Calculated properties

crystal & case & functional & remark & result \\
\hline
clean Ru(0001) surface & reaction Si(OH)(OtBu)3 → Si(OH)(OtBu)2* + OtBu* (Si(OH)(OtBu)3 = tris(tert-butoxy)(hydroxy)silane) at a full inhibitor layer of aniline (bound by aniline → C6H6N* + ½ H2; 1.9 per nm²), lateral cell area 1.57 nm², under 10 Pa of gas & transition-state theory on optB88-vdW//r2SCAN+rVV10 & not checked against measurements; from a constrained structure, not a true saddle; the final products' energy is unknown; the inhibitors move aside, over an unknown barrier; with estimated vibrations & log10 of the site-normalized net reaction rate in s⁻¹ at 150 °C, with competing channels neglected -31.7; log10 of the site-normalized net reaction rate in s⁻¹ at 250 °C, with competing channels neglected -23.8; log10 of the site-normalized net reaction rate in s⁻¹ at 350 °C, with competing channels neglected -20.3 \\
Si0.5Ge0.5(100)-(2×1), with one H on each dimer atom & reaction Ge-H* + MoCl5 → Ge-MoCl4* + HCl, 1.22 nm² cell, gas at 10 Pa & transition-state theory on rev-vdW-DF2//r2SCAN+rVV10 & this method missed its lab check on sticking probabilities; one random arrangement of the alloy & Arrhenius activation energy at 250 °C, relative to the adsorbed state 0.50 eV; lg(k/s⁻¹) for the reaction starting from the adsorbed state, 250 °C 7.6; lg(k_rev/s⁻¹), T = 250 °C 9.2; log10 of the reaction probability per impingement at T = 250 °C -2.3 \\
amorphous HfO2 film surface with an areal OH density of 6.7/nm² & reaction O-H* + HfCp(OMe)3 → O-Hf(C5H5)(OMe)2* + MeOH (HfCp(OMe)3 = (cyclopentadienyl)trimethoxohafnium) at a full inhibitor layer of butanethiol (bound by BuSH + OH* → C4H9S* + H2O; 3.3 per nm²), less one molecule per cell,, lateral cell area 1.19 nm², under 10 Pa of gas & transition-state theory on rev-vdW-DF2//r2SCAN+rVV10 & not checked against measurements; one patch of a glass that a learned potential made; with estimated vibrations & Arrhenius activation energy at 250 °C, relative to the adsorbed state 0.58 eV; lg(k/s⁻¹) for the reaction starting from the adsorbed state, 250 °C 7.5; lg(k_rev/s⁻¹), T = 250 °C 13.0; log10 of the reaction probability per impingement at T = 250 °C -2.6 \\
clean Co(0001) surface & H2O adsorbed on a full inhibitor layer of acetylacetone (enol) (bound by Hacac → C5H7O2* + ½ H2; 2.7 per nm²), cell footprint 1.47 nm² & transition-state theory on rev-vdW-DF2//r2SCAN+rVV10 & r2SCAN+rVV10 missed its lab check on layers' densities and losses & Arrhenius parameter Ea of molecular desorption at 250 °C 0.19 eV; common logarithm of k_des in s⁻¹ for the molecularly adsorbed species leaving intact at 150 °C 12.0; common logarithm of k_des in s⁻¹ for the molecularly adsorbed species leaving intact at 250 °C 12.5; common logarithm of k_des in s⁻¹ for the molecularly adsorbed species leaving intact at 350 °C 12.8; common logarithm of k_des in s⁻¹ for the molecularly adsorbed species leaving intact at 450 °C 12.9 \\
clean Cu(111) surface & reaction Ru(tmm)(CO)3 → Ru(tmm)(CO)2* + CO* (Ru(tmm)(CO)3 = tricarbonyl(trimethylenemethane)ruthenium) at a full inhibitor layer of (dimethylamino)dimethyl(octyl)silane (bound by SiMe2(nOct)(NMe2) → SiC12H28N* + ½ H2; 1.3 per nm²), lateral cell area 1.48 nm², under 10 Pa of gas & transition-state theory on r2SCAN+rVV10 & not checked against measurements; from a constrained structure, not a true saddle; the inhibitors move aside, over an unknown barrier; the product can fall back, so it assumes a further step that takes 1 s; the top may be a constrained point on the way into the layer; with estimated vibrations & log10 of the site-normalized net reaction rate in s⁻¹ at 150 °C, with competing channels neglected -7.0; log10 of the site-normalized net reaction rate in s⁻¹ at 250 °C, with competing channels neglected -6.1; log10 of the site-normalized net reaction rate in s⁻¹ at 350 °C, with competing channels neglected -6.7 \\
amorphous MoO3 with an OH density of 4.1 nm⁻², as a model of native Mo oxide & reaction [C2H5O]* + HfCl4 → Cl* + [C2H5O]HfCl3 at a full inhibitor layer of ethanol (bound by EtOH + OH* → C2H5O* + H2O; 3.4 per nm²), lateral cell area 1.46 nm², under 10 Pa of gas & transition-state theory on HSE06-D3(BJ)//r2SCAN+rVV10 & not checked against measurements; one patch of a glass that a learned potential made; with estimated vibrations & Arrhenius activation energy for product desorption into the gas phase at 250 °C 1.01 eV; decadic logarithm of the rate constant for release of the gaseous product from the surface in s⁻¹ at 250 °C 9.8 \\
wurtzite CoO(0001) with 5.7 bridging OH per nm² (a model of cobalt's native oxide), carrying the product of O-H* + Mo(NtBu)2(NMe2)2 → O-Mo(NtBu)2(NMe2)* + HNMe2 & H2 adsorbed, lateral cell area 1.40 nm², under 10 Pa of gas & transition-state theory on HSE06-D3(BJ)//r2SCAN+rVV10 & not checked against measurements; the reference surface relaxed to a lower form & common logarithm of the fraction of sites occupied by the intact molecule at equilibrium at 250 °C, disregarding reactions -7.2 \\
bare TiN(100) & reaction Mo(cht)(CO)3 → Mo(cht)(CO)2* + CO* (and then CO leaves to the gas; Mo(cht)(CO)3 = tricarbonyl(cycloheptatriene)molybdenum) at a full inhibitor layer of ethanol (bound by EtOH → C2H5O* + ½ H2; 6.7 per nm²), 1.78 nm² cell & optB88-vdW//r2SCAN+rVV10 & not checked against measurements; a higher saddle may lie on the way; from a constrained structure, not a true saddle; its electronic state is in doubt & barrier height measured from the adsorbed state 2.38 eV \\
amorphous SiO2 with 4.1 OH per nm² & reaction C8H18O3P* + H2 → OctPO3H2 + H* at a full inhibitor layer of octylphosphonic acid (bound by OctPO3H2 + OH* → PC8H18O3* + H2O; 4.1 per nm²), 1.45 nm² cell & r2SCAN+rVV10 & one patch of a glass that a learned potential made; the reference surface relaxed to a lower form; the slab has a lower form & Bader charge on the reacting Si atom in the transition state 3.34 e; Bader charge on the reacting O atom in the transition state -1.50 e \\
bare W(110) & reaction SiH2(NEt2)2 → SiH2(NEt2)* + NEt2* (SiH2(NEt2)2 = bis(diethylamino)silane) at a full inhibitor layer of butanethiol (bound by BuSH → C4H9S* + ½ H2; 6.1 per nm²), less one molecule per cell,, 1.48 nm² cell, gas at 10 Pa & transition-state theory on rev-vdW-DF2//r2SCAN+rVV10 & not checked against measurements; from a constrained structure, not a true saddle; the inhibitors move aside, over an unknown barrier; the reference layer relaxed to a lower form; the top may be a constrained point on the way into the layer; with estimated vibrations & lg(k/s⁻¹) for the reaction starting from the adsorbed state, 250 °C -22.8 \\
unpassivated (010)-oriented NiSi (Pnma axes, with b the smallest lattice constant) & reaction [C4H9S]* + Ru(EtCp)2 → EtCp* + [C4H9S]Ru(EtCp) (Ru(EtCp)2 = bis(ethylcyclopentadienyl)ruthenium) at a full inhibitor layer of butanethiol (bound by BuSH → C4H9S* + H*; 4.4 per nm²), lateral cell area 1.13 nm², under 10 Pa of gas & transition-state theory on optB88-vdW//r2SCAN+rVV10 & not checked against measurements; from a constrained structure, not a true saddle; the slab has a lower form; with estimated vibrations & lg(k/s⁻¹) for the reaction starting from the adsorbed state, 250 °C -37.8 \\
amorphous Al2O3 with 7.2 OH per nm², carrying the product of O-H* + CoCp(CO)2 → O-Co(CO)2* + CpH & reaction Co(CO)2* + H2 → CoH(CO)2* + H* (with that H on an atom that held the fragment), 1.11 nm² cell, gas at 10 Pa & transition-state theory on r2SCAN+rVV10 & not checked against measurements; one patch of a glass that a learned potential made; the product can fall back, so it assumes a further step that takes 1 s; the slab has a lower form; with estimated vibrations & log10 of the site-normalized net reaction rate in s⁻¹ at 150 °C, with competing channels neglected -16.3; log10 of the site-normalized net reaction rate in s⁻¹ at 250 °C, with competing channels neglected -15.4; log10 of the site-normalized net reaction rate in s⁻¹ at 350 °C, with competing channels neglected -14.9; log10 of the site-normalized net reaction rate in s⁻¹ at 450 °C, with competing channels neglected -14.4 \\